reaction Ta((CH3)3CN)(N(CH3)2)2(NH3)* → Ta((CH3)3CN)(N(CH3)2)(NH3)* + N(CH3)2* on N-terminated ε-TaN(10-11) / optB88-vdW//rev-vdW-DF2 (remark: the same calculation in rev-vdW-DF2 missed its lab check; the barrier may be too low, as DFT didn't follow the whole path) / intrinsic activation energy of the surface step, from the adsorbed reactant 0.64 eV
the reaction CHCHCHCHCHC* → CHCHCCHCHC* + H* on Si-terminated C49-TiSi2(021) (axes a < c < b) / r2SCAN+rVV10//rev-vdW-DF2 (remark: the same calculation in rev-vdW-DF2 missed its lab check; the barrier may be far too high, as the path may not begin at the reactant's lowest pose) / intrinsic activation energy of the surface step, from the adsorbed reactant 0.85 eV
bond scission of adsorbed HCOOH that gives COOH* and H* on iridium (111) / r2SCAN+rVV10//rev-vdW-DF2 (remark: the same calculation in rev-vdW-DF2 missed its lab check) / intrinsic activation energy of the surface step, from the adsorbed reactant 0.65 eV / Ea,app (from the gas-phase reactant) -0.31 eV
decomposition of chemisorbed or physisorbed Al(CH2CHCH2)Cl to surface-bound Al(CH2CHCH2) and Cl on Al/Ni-terminated NiAl(110) / optB88-vdW//rev-vdW-DF2 (remark: the same calculation in rev-vdW-DF2 missed its lab check) / intrinsic activation energy of the surface step, from the adsorbed reactant 0.72 eV
splitting of adsorbed SiN into nitrogen and silicon adatoms on the PtSi(011) face terminated by its silicon layer (axes chosen so that b < a < c) / rev-vdW-DF2 (remark: this method missed its lab check; the surface itself rearranges) / intrinsic activation energy of the surface step, from the adsorbed reactant 1.35 eV
bond scission of adsorbed HCN that gives CN* and H* on ruthenium (0001) / rev-vdW-DF2 (remark: this method missed its lab check) / intrinsic activation energy of the surface step, from the adsorbed reactant 0.75 eV / Ea,app (from the gas-phase reactant) -1.29 eV
Al–H bond scission in AlH* to give Al* and H* on Al-terminated Al3Ti(110) / RPBE//rev-vdW-DF2 / intrinsic activation energy of the surface step, from the adsorbed reactant 0.63 eV
reaction Sc(Me-amd)2* → Sc(Me-amd)* + Me-amd* on Al/Sc-terminated Al3Sc(111), Me-amd: N,N'-dimethylacetamidinate / rev-vdW-DF2 (remark: this method missed its lab check) / intrinsic activation energy of the surface step, from the adsorbed reactant 1.08 eV
Mo–Cl bond scission in MoCl* to give Mo* and Cl* on I-modified Mo(110) (6.2 I adatoms per nm²), 1.12 nm² surface supercell / rev-vdW-DF2 (remark: this method missed its lab check on clean surfaces' barriers; the barrier may be too high, as the path starts above the reactants' lowest state) / intrinsic activation energy of the surface step, from the adsorbed reactant 0.62 eV / activation energy of the reverse reaction from the separately adsorbed products 0.89 eV / change in apparent activation energy relative to the clean surface, both measured from the gas phase 1.14 eV
the reaction cyclo[CH2CH2CH2CH2CH2CH2]* → cyclo[CH2CH2CH2CH2CH2CH]* + H* on Si-terminated hexagonal MoSi2(10-11) / RPBE//rev-vdW-DF2 (remark: the reactant is unbound in this method, so this means little) / intrinsic activation energy of the surface step, from the adsorbed reactant 1.83 eV
CF2C(O)CHC(CF3)O_ads → CF3CCHC(CF2)O_ads + O_ads on aluminum-terminated theta-phase CuAl2(001) / r2SCAN+rVV10//rev-vdW-DF2 (remark: the same calculation in rev-vdW-DF2 missed its lab check; further bonds break past the saddle) / intrinsic activation energy of the surface step, from the adsorbed reactant 0.30 eV
decomposition of adsorbed CHC to adsorbed CH and adsorbed atomic carbon on N/Ti-terminated TiN(100) / rev-vdW-DF2 (remark: this method missed its lab check) / intrinsic activation energy of the surface step, from the adsorbed reactant 1.92 eV
the reaction CH3F* → CH3* + F* on Al-terminated Al3Ta(110) / RPBE//rev-vdW-DF2 / intrinsic activation energy of the surface step, from the adsorbed reactant 0.52 eV / Ea,app (from the gas-phase reactant) 0.58 eV
the reaction RhO(acac)* → Rh(acac)* + O* on Rh(211), acac: acetylacetonate / r2SCAN+rVV10//rev-vdW-DF2 (remark: the same calculation in rev-vdW-DF2 missed its lab check; the slab's lower magnetic state isn't used) / intrinsic activation energy of the surface step, from the adsorbed reactant 0.54 eV
reaction Hacac* → acac* + H* on Si-terminated IrSi(011) (axes b < a < c), Hacac: acetylacetone (enol), acac: acetylacetonate / rev-vdW-DF2 (remark: this method missed its lab check) / intrinsic activation energy of the surface step, from the adsorbed reactant 0.30 eV / Ea,app (from the gas-phase reactant) -1.43 eV
the reaction SiH2CH3* → CH3* + SiH2* on Si-terminated Mo3Si(110) / r2SCAN+rVV10//rev-vdW-DF2 (remark: the same calculation in rev-vdW-DF2 missed its lab check) / intrinsic activation energy of the surface step, from the adsorbed reactant 1.11 eV
cyclo[C(CH2CH3)(SiI)CHCHCHCH]* → cyclo[C(CH2CH3)(Si)CHCHCHCH]* + I* on Ni/Si-terminated NiSi(111) / r2SCAN+rVV10//rev-vdW-DF2 (remark: the same calculation in rev-vdW-DF2 missed its lab check; the saddle has no imaginary mode on a rigid slab; the surface itself rearranges; the barrier may be too low, as DFT didn't follow the whole path) / intrinsic activation energy of the surface step, from the adsorbed reactant 0.28 eV
O loss from RuO4* to give RuO3* and O* on the Al-terminated (100) facet of RuAl already carrying 22.3 Ru adatoms per nm², 1.07 nm² surface supercell / optB88-vdW//rev-vdW-DF2 (remark: the same calculation in rev-vdW-DF2 missed its lab check on clean surfaces' barriers; the program warned about an electronic state; it may split as it lands; the surface itself rearranges; the layer rearranges into a lower form than its reference; the layer is metastable) / intrinsic activation energy of the surface step, from the adsorbed reactant 1.00 eV
SiCH2CHCH2* -> CH2CHCH2* + Si* on CoSi2(111) with Si termination / RPBE//rev-vdW-DF2 / intrinsic activation energy of the surface step, from the adsorbed reactant 0.77 eV
H elimination from adsorbed cyclo[CH(SiH2)CHCHCHCH] to adsorbed cyclo[CH(SiH)CHCHCHCH] plus adsorbed H on the Si-terminated NiSi2(111) surface / RPBE//rev-vdW-DF2 (remark: the saddle has no imaginary mode on a rigid slab; the barrier may be too low, as DFT didn't follow the whole path) / intrinsic activation energy of the surface step, from the adsorbed reactant 0.97 eV